TaPd2Ni (space group I4/mmm) | SevenNet-0 (machine-learned potential) | incompressibility: 197 GPa
TiCr2 (space group Fd-3m) | GGA-PBEsol | E_f: -0.12 eV per atom
YNiPtB2C (space group Cmme), 1 + 1 superlattice | r²SCAN | avg. distance from Ni to its 4 NNs: 2.108 Å
Hf2TiN (space group Cmmm) | OFR2 | N(E) within ~0.4 eV of E_F: 0.625 states/eV per atom
HfTiI5Br (space group Amm2), 2 + 2 superlattice | HSEsol (remark: doubtful) | largest local spin magnetic moment μ_spin: 1.048 Bohr magnetons
L12 TaRh3 | HSE | calculated band-gap energy: 0.00 eV
VSe2H, sheet, two layers, parallel, Se over Se | LDA | EA: 4.58 eV
chalcopyrite MgSiAs2 (space group I-42d) | TPSS | average electron effective mass: 0.34 m₀
InHS (space group P-1) | LDA | calculated band-gap energy: 1.40 eV
MgCo2Zn3Si2 (space group P3m1) | vdW-DF2 | N(E) within ~0.4 eV of E_F: 0.311 states/eV per atom
MoWCoNi (space group P4/nmm), 1 + 1 superlattice | LDA (VWN) | N(E) within ~0.4 eV of E_F: 0.899 states/eV per atom | largest local spin magnetic moment μ_spin: 0.000 Bohr magnetons
IrPtAl2 (space group P-3m1), 3 + 3 superlattice | PET-MAD-S 1.6 (machine-learned potential) | mean atomic volume: 14.0 A^3/atom
WCo (space group Pmma) | PET-OMat-S (machine-learned potential) | mean atomic volume: 13.2 A^3/atom
BaMg2AuZn (space group I4mm) | SCAN | N(E) within ~0.4 eV of E_F: 0.620 states/eV per atom
ScAgCuGa (space group F-43m) | v2-sregTM | N(E) within ~0.4 eV of E_F: 0.361 states/eV per atom
GeSb2Se4, two-dimensional structure, two layers, parallel, Se over Ge | r²SCAN+rVV10 | interlayer binding energy of the bilayer: 0.289 J m-2
cubic CaGeO3 perovskite (space group Pm-3m) | DD-r²SCANH | calculated band-gap energy: 4.10 eV
W2B (space group Pbcn) | GGA-PBEsol | N(E) within ~0.4 eV of E_F: 0.413 states/eV per atom
NbMoWAl (space group P4/mmm), 1 + 1 superlattice | GGA-PBEsol | N(E) within ~0.4 eV of E_F: 0.856 states/eV per atom | G_H: 75.32 GPa | polycrystalline Young's modulus (Hill): 202.6 GPa | elastic stiffness constant C11: 341.4 GPa | elastic stiffness constant C12: 125.2 GPa | elastic stiffness constant C13: 193.1 GPa
CuCNSe (space group R3m) | PET-OMAD-S (machine-learned potential) | elastic stiffness constant C44: 7.58 GPa | frequency of the highest optical mode at Γ in the computed cell: 2162 cm-1 | polycrystalline Poisson's ratio ν (Hill average): 0.360 | polycrystalline longitudinal sound velocity: 4.204 km/s | v_t (polycrystal): 1.968 km/s | elastic Debye temperature θ_D: 246.7 K
Ni2TeS6 (space group P-31m) | LDA | N(E) within ~0.4 eV of E_F: 0.540 states/eV per atom
GdNiGe (space group P6_3/mmc) | SCAN+rVV10 (remark: doubtful: it includes the strain energy of another functional's geometry) | E_f: -0.75 eV per atom
Cu3FeSe4 (space group P-43m) | HSE | net magnetization: 0.38 μB/atom
Pd4Ag2ZnHg (space group Pmmm), 3 + 3 superlattice | MACE-MPA-0 (machine-learned potential) | incompressibility: 116 GPa
ordered Al0.5Ga0.5Te (space group P4/nmm), 2 + 2 superlattice | HSE | N(E) within ~0.4 eV of E_F: 0.373 states/eV per atom
Ni2Pd2GeSi (space group P4/mmm), 2 + 2 superlattice | MACE-MPA-0 (machine-learned potential) | mean atomic volume: 14.7 A^3/atom
Ta2NiRh (space group P2/m), 4 + 4 superlattice | r²SCAN | E_f: -0.29 eV per atom
CsTmO2 (space group R-3m) | HISS | calculated band-gap energy: 0.00 eV
HgSbAs (space group R3m) | HSE | N(E) within ~0.4 eV of E_F: 0.262 states/eV per atom
YZrNi2Al (space group Imm2) | r²SCAN | E_f: -0.50 eV per atom
TaPd5 (space group C2/m) | LAK (remark: doubtful: it includes the strain energy of another functional's geometry) | E_f: -0.27 eV per atom
PdNi3 (space group P63/mmc) | PET-OMat-S (machine-learned potential) | mean atomic volume: 12.0 A^3/atom